Calculated properties

At the PBEsol level, TaW2MoN4 (P3m1, #156) shows an electronic density of states near the Fermi level (within about 0.2 eV) of 0.710 states/eV per atom. At the LDA level, Ru2AsS (Pmm2, #25) (at a pressure of 5 GPa) shows an electronic density of states near the Fermi level (within about 0.2 eV) of 0.505 states/eV per atom and a mean carrier speed at the Fermi energy of 3.780 10⁵ m/s. At the PBEsol level, Co3Au3Sn2 (P-6m2, #187) shows an electronic density of states near the Fermi level (within about 0.2 eV) of 1.114 states/eV per atom, a near-E_F spin polarization of -59.65 % and a largest on-site spin moment of 1.130 μ_B. At the PBEsol level, ThAl (Cmcm, #63) (+3.6% [100] uniaxial strain, lateral dimensions fixed) shows an electronic density of states near the Fermi level (within about 0.2 eV) of 1.014 states/eV per atom, a mean carrier speed at the Fermi energy of 3.458 10⁵ m/s, an E(ε) − E(0) of 9.465 meV atom⁻¹ and a uniaxial stress (+ tensile, − compressive) of 3.341 GPa. When RuSc (Pm-3m) is measured, the Young's modulus is 155 GPa (B2). At the PBEsol level, B2 RuSc (Pm-3m) shows an electronic density of states near the Fermi level (within about 0.2 eV) of 0.902 states/eV per atom, a mean carrier speed at the Fermi energy of 5.292 10⁵ m/s, a G_H of 57.85 GPa, a polycrystalline Young's modulus (Hill) of 154.6 GPa, an elastic tensor component C11 of 260.2 GPa and an elastic tensor component C12 of 106.3 GPa. At the PBE level, C15 TaCo2 (Fd-3m, #227) (using the ZrCo2 cell parameters) shows an electronic density of states near the Fermi level (within about 0.2 eV) of 1.474 states/eV per atom, a near-E_F spin polarization of -17.42 % and a largest on-site spin moment of 0.285 μ_B. According to rSCAN, MnZnO2 (P3m1, #156) has an electronic density of states near the Fermi level (within about 0.2 eV) of 0.049 states/eV per atom, a near-E_F spin polarization of 79.21 % and a largest on-site spin moment of 4.444 μ_B. At the vdW-DF-cx level, LiTi3S6 (P-3m1) (+2% biaxial strain in the (0001) plane) shows an electronic density of states near the Fermi level (within about 0.2 eV) of 0.406 states/eV per atom. At the r2SCAN level, Ba4MgCdSn2 (R-3m) shows an electronic density of states near the Fermi level (within about 0.2 eV) of 0.213 states/eV per atom. According to BLYP, W2MoN3 (Amm2, #38) has an electronic density of states near the Fermi level (within about 0.2 eV) of 0.576 states/eV per atom. At the PBE level, In3Ga2 (C2/m) shows an electronic density of states near the Fermi level (within about 0.2 eV) of 0.408 states/eV per atom. At the PBEsol level, ordered VSn0.5Ge0.5 (Pmmm, #47) (at a pressure of 8 GPa) shows an electronic density of states near the Fermi level (within about 0.2 eV) of 0.796 states/eV per atom and a mean carrier speed at the Fermi energy of 3.731 10⁵ m/s. According to PBEsol, LaRu2Si2 (I4/mmm, #139) has an electronic density of states near the Fermi level (within about 0.2 eV) of 0.440 states/eV per atom. At the PBEsol level, InBSb2 (R3m, #160) shows an electronic density of states near the Fermi level (within about 0.2 eV) of 0.223 states/eV per atom and a mean carrier speed at the Fermi energy of 4.509 10⁵ m/s. At the PBEsol level, CoAu2CuSn4 (P2/m, #10) shows an electronic density of states near the Fermi level (within about 0.2 eV) of 0.508 states/eV per atom. According to WC, Ta2VC3 (P-3m1, #164) has an electronic density of states near the Fermi level (within about 0.2 eV) of 0.405 states/eV per atom.